DFT results

Formula  Symmetry  Method  Result
SrMgI4  P2/m, #10  r²SCAN shifted to the HSE06 gap + spin-orbit coupling  refractive index n for 589 nm light polarised nearly normal to the b–c plane 2.01; refractive index nb at 589 nm 2.04; n at 589 nm along the indicatrix axis 9° from the crystallographic c axis 2.05
Sr3BiAs  Pmmn, #59  r²SCAN shifted to the HSE06 gap + spin-orbit coupling  real part of the refractive index for E ∥ a at 589 nm 3.34; refractive index nb at 589 nm 3.49; nc(589 nm) 3.61
C4H9NO  P21/c  r²SCAN+rVV10 shifted to the HSE06 gap  refractive index n for 589 nm light polarised nearly normal to the b–c plane 1.54; refractive index nb at 589 nm 1.55; n at 589 nm along the indicatrix axis 3° from the crystallographic c axis 1.65
Li2ScInCl6  R-3, #148  r²SCAN+rVV10 shifted to the HSE06 gap  real part of the refractive index at 589 nm with the electric field perpendicular to c 1.84; nc(589 nm) 1.89
TlFe2PdCl8  C2/m, #12  r²SCAN+U+rVV10 shifted to the HSE06 gap  refractive index nb at 589 nm 0.26; n at 589 nm along the indicatrix axis 28° from the crystallographic c axis 2.12; refractive index at 589 nm for light polarized at 50° to a 2.34
Ba2EuCl7  P21/c, #14  r²SCAN+rVV10 shifted to the HSE06 gap  principal refractive index at 589 nm (axis nearly normal to the ab plane) 1.17; refractive index nb at 589 nm 1.50; refractive index at 589 nm for light polarized at 7° to a 2.14
Na2BaWF8  P-1, #2  r²SCAN+U shifted to the HSE06 gap  refractive index for 589 nm light polarised at an angle of 44° to the b-axis 1.49; n at 589 nm along the indicatrix axis 27° from the crystallographic c axis 1.52; refractive index at 589 nm for light polarized at 34° to a 1.54
NaCr2ThO8  I-4m2  r²SCAN+U shifted to the HSE06 gap  real part of the refractive index at 589 nm with the electric field perpendicular to c 2.38; nc(589 nm) 2.35
AgCuGeSe3  Cc, #9  r²SCAN shifted to the HSE06 gap  principal refractive index at 589 nm (axis nearly normal to the ab plane) 2.62; refractive index nb at 589 nm 3.13; refractive index at 589 nm for light polarized at 9° to a 3.12
BaZrGe3O9  P-6c2  r²SCAN shifted to the HSE06 gap  real part of the refractive index at 589 nm with the electric field perpendicular to c 1.74; nc(589 nm) 1.76
Au2Al2SeS3  C2  r²SCAN shifted to the HSE06 gap  n at 589 nm along the indicatrix axis 51° from the crystallographic c axis 2.65; refractive index nb at 589 nm 2.71; refractive index at 589 nm for light polarized at 21° to a 2.72
C2H8Ag2ClN5O3S2  P-1, #2  r²SCAN+rVV10 shifted to the HSE06 gap  refractive index for 589 nm light polarised at an angle of 30° to the b-axis 1.73; n at 589 nm along the indicatrix axis 48° from the crystallographic c axis 2.00; refractive index at 589 nm for light polarized at 35° to a 2.01